Calculated properties

Within r²SCAN+rVV10//rev-vdW-DF2, the reaction CH3CH2C(O)CHCCHCHCH* + O* → CH3CHC(O)CHCCHCHCH* + OH* on Ru(0001) (remark: not checked against measurements) is found to have a reaction energy relative to isolated adsorbed species, without coadsorbate interactions of 0.13 eV.
The reaction O-H* + AlMe2(OiPr) → O-AlMe(OiPr)* + CH4 (AlMe2(OiPr) = isopropoxodimethylaluminium) at a full inhibitor layer of (dimethylamino)trimethylsilane (bound by SiMe3(NMe2) + H* → SiC3H9* + C2H7N; 2.8 per nm²), less one molecule per cell, on amorphous SiO2 with 4.1×10¹⁴ OH/cm² (1.45 nm² cell) was studied in r²SCAN+rVV10 (remark: not checked against measurements; one patch of a glass that a learned potential made; the separated products may be too high; the slab has a lower form), where its reaction energy to the fully separated products, referenced to the separated reactants equals -2.03 eV.
Within rev-vdW-DF2, the reaction MoO(acac)2* → Mo(acac)2* + O* on Mo(110) (acac: acetylacetonate) (remark: this method puts whole depositions too far uphill) is found to have a reaction energy relative to isolated adsorbed species, without coadsorbate interactions of -0.86 eV.
RhCl2* dissociation to RhCl* + Cl* on Cl/Rh(211) with an initial coverage of 3.7 Cl atoms/nm² (1.07 nm² cell) was studied in rev-vdW-DF2 (remark: this method puts whole depositions too far uphill), where its reaction energy relative to isolated adsorbed species, without coadsorbate interactions equals 0.03 eV.
The reaction Si-C + NH3 → Si-NH2 + H-C of one molecule with one Si-C bond in hydrogenated amorphous silicon carbonitride (SiCN:H) with 21% H (modelled as Si46N32C26H28) (lowest found in a search over such bonds) was studied in rev-vdW-DF2 on r²SCAN+rVV10 geometries (remark: the same calculation in r2SCAN+rVV10 missed its lab check on reaction energies; the glass is a bond-switching model; this glass's gap and easiest reactions may be those of defects), where its E(product) − E(empty glass) − E(free molecule) equals -0.93 eV.
the conversion of cyclo[CH(SiI3)CHCHCHCH]* to cyclo[CH(SiI2)CHCHCHCH]* + I* over IrSi(011) (Si-terminated, axes chosen so that b < a < c) was studied in optB88-vdW//rev-vdW-DF2 (remark: not checked against measurements), where its reaction energy relative to isolated adsorbed species, without coadsorbate interactions equals -2.04 eV.
Within RPBE//rev-vdW-DF2, the reaction ScI3* + H* → ScI2* + HI* on Al/Sc-terminated Al3Sc(111) (remark: this method puts whole depositions too far uphill) is found to have a reaction energy relative to isolated adsorbed species, without coadsorbate interactions of 2.27 eV.